Simulation summary

With PBEsol+U, we obtain for LiFeI4 (space group I-4, #82) (remark: not the ground state) a magnetic moment of 0.8 Bohr magnetons per atom.

With GGA-PBEsol, we obtain for CaMgYZn (space group P4mm, #99) an intrinsic resistivity at 300 K of 45 μΩ-cm.